{"compound": "the gas-phase dissociative electron attachment e⁻ + HfCp2(NH2) → HfCp2 + NH2⁻", "method": "B2GP-PLYP-D3(BJ)//ωB97X-D3(BJ)", "remark": "not checked against measurements; a ground state's spin is unsure", "0 K thermochemical limit for the reaction [eV]": 3.97}
{"compound": "the gas-phase dissociative ionization e⁻ + Y(MeCp)3 → Y(MeCp)2 + MeCp⁺ + 2 e⁻", "method": "r2SCAN-D4//ωB97X-D3(BJ)", "remark": "not checked against measurements; a ground state's spin is unsure", "0 K thermochemical limit for the reaction [eV]": 11.62}
{"compound": "gas-phase S⁺ formation via e⁻ + CuS → Cu + S⁺ + 2e⁻", "method": "PBE0-D3(BJ)//ωB97X-D3(BJ)", "remark": "not checked against measurements", "0 K thermochemical limit for the reaction [eV]": 13.28}
{"compound": "gas-phase dissociative ionization e⁻ + MoCl4(PMe3)2 → MoCl4(PMe3)⁺ + PMe3 + 2 e⁻", "method": "PBE0-D3(BJ)//ωB97X-D3(BJ)", "remark": "not checked against measurements", "0 K thermochemical limit for the reaction [eV]": 9.35}
{"compound": "ionizing electron collision that splits a free IrS molecule to give S + Ir⁺ + 2e", "method": "ωB97M-V//ωB97X-D3(BJ)", "remark": "not checked against measurements; includes a large, rough spin-orbit shift; a ground state's spin is unsure", "0 K thermochemical limit for the reaction [eV]": 12.92}
{"compound": "gas-phase ion-pair formation e⁻ + BMe(OtBu) → B(OtBu)⁺ (as loosely held pieces) + CH3⁻ + e⁻", "method": "CCSD(T)//ωB97X-D3(BJ)", "remark": "not checked against measurements", "0 K thermochemical limit for the reaction [eV]": 10.48}
{"compound": "gas-phase ion-pair formation e⁻ + GaMe2(SMe) → GaMe2⁺ + SMe⁻ + e⁻", "method": "r2SCAN-D4//ωB97X-D3(BJ)", "remark": "not checked against measurements", "0 K thermochemical limit for the reaction [eV]": 7.79}
{"compound": "gas-phase dissociative electron attachment e⁻ + α-terpinene → C10H15⁻ (SMILES C[C](C)C1=CC=C(C)CC1) + H", "system": "parent molecule: 1-isopropyl-4-methyl-1,3-cyclohexadiene", "method": "r2SCAN-D4//ωB97X-D3(BJ)", "remark": "not checked against measurements", "0 K thermochemical limit for the reaction [eV]": 2.49}
{"compound": "e + TaCl4(O2CH) → Cl + TaCl3(O2CH)+ + 2e (dissociative ionization, gas phase)", "method": "ωB97M-V//ωB97X-D3(BJ)", "remark": "not checked against measurements", "0 K thermochemical limit for the reaction [eV]": 10.88}
{"compound": "gas-phase DEA channel GaH3(NH3) + e⁻ → GaH2(NH3)⁻ (as loosely bound fragments) + H", "method": "CCSD(T)//ωB97X-D3(BJ)", "remark": "not checked against measurements", "0 K thermochemical limit for the reaction [eV]": 2.84}
{"compound": "gas-phase ion-pair formation e⁻ + Ru(cod)(CO)3 → Ru(cod)(CO)2⁻ + CO⁺ + e⁻", "system": "cod: 1,5-cyclooctadiene", "method": "B2GP-PLYP-D3(BJ)//ωB97X-D3(BJ)", "remark": "not checked against measurements", "0 K thermochemical limit for the reaction [eV]": 14.39}
{"compound": "the gas-phase dissociative ionization e⁻ + VOBr3 → VBr3 + O⁺ + 2 e⁻", "method": "r2SCAN-D4//ωB97X-D3(BJ)", "remark": "not checked against measurements; the double hybrid and the other functionals disagree", "0 K thermochemical limit for the reaction [eV]": 19.84}
{"compound": "gas-phase dissociative ionization e⁻ + ZnMe(NSi2H6) → ZnMe⁺ + NSi2H6 + 2 e⁻", "method": "r2SCAN-D4//ωB97X-D3(BJ)", "remark": "not checked against measurements", "0 K thermochemical limit for the reaction [eV]": 11.31}
{"compound": "gas-phase dissociative electron attachment e⁻ + CuMe2 → CuMe + CH3⁻", "method": "ωB97M-V//ωB97X-D3(BJ)", "remark": "not checked against measurements; the double hybrid and the other functionals disagree", "0 K thermochemical limit for the reaction [eV]": 1.15}
{"compound": "the gas-phase dissociative ionization e⁻ + SnH(OH)3 → SnH(OH)2⁺ + OH + 2 e⁻", "method": "ωB97M-V//ωB97X-D3(BJ)", "remark": "not checked against measurements", "0 K thermochemical limit for the reaction [eV]": 11.54}
{"compound": "gas-phase dissociative ionization e⁻ + NHEt → CH2=NH⁺ + CH3 + 2 e⁻", "system": "parent molecule: ethylaminyl radical", "method": "ωB97M-V//ωB97X-D3(BJ)", "remark": "not checked against measurements", "0 K thermochemical limit for the reaction [eV]": 10.72}
{"compound": "dissociative (e,2e) ionization of gas-phase Si(SiH3) to Si⁺ and neutral SiH3", "method": "CCSD(T)//ωB97X-D3(BJ)", "remark": "not checked against measurements", "0 K thermochemical limit for the reaction [eV]": 10.59}
{"compound": "gas-phase dissociative ionization e⁻ + AlMe3(PH3) → AlMe3⁺ + PH3 + 2 e⁻", "method": "PBE0-D3(BJ)//ωB97X-D3(BJ)", "remark": "not checked against measurements", "0 K thermochemical limit for the reaction [eV]": 9.22}
{"compound": "gas-phase dissociative ionization e⁻ + SiF4(NHMe2) → SiF4⁺ + HNMe2 + 2 e⁻", "method": "ωB97M-V//ωB97X-D3(BJ)", "remark": "not checked against measurements", "0 K thermochemical limit for the reaction [eV]": 15.67}
{"compound": "gas-phase ion-pair formation e⁻ + SiH(NsBu2) → SiH⁻ + NsBu2⁺ (rearranged) + e⁻", "method": "ωB97M-V//ωB97X-D3(BJ)", "remark": "not checked against measurements", "0 K thermochemical limit for the reaction [eV]": 7.38}
{"compound": "gas-phase ion-pair formation e⁻ + SiCl4(NHMe2) → SiCl3(NHMe2)⁺ + Cl⁻ + e⁻", "method": "PBE0-D3(BJ)//ωB97X-D3(BJ)", "remark": "not checked against measurements", "0 K thermochemical limit for the reaction [eV]": 5.65}
{"compound": "gas-phase dissociative electron attachment e⁻ + TiEtCl → TiCl⁻ + C2H5", "method": "ωB97M-V//ωB97X-D3(BJ)", "remark": "not checked against measurements", "0 K thermochemical limit for the reaction [eV]": 1.38}
{"compound": "NH2⁻ + ReO2 fragmentation channel in DEA to gaseous ReO2(NH2)", "method": "B2GP-PLYP-D3(BJ)//ωB97X-D3(BJ)", "remark": "not checked against measurements", "0 K thermochemical limit for the reaction [eV]": 4.17}
{"compound": "gas-phase dissociative ionization e⁻ + MoO2(NMe2) → MoO(NMe2) + O⁺ + 2 e⁻", "method": "r2SCAN-D4//ωB97X-D3(BJ)", "remark": "not checked against measurements", "0 K thermochemical limit for the reaction [eV]": 20.51}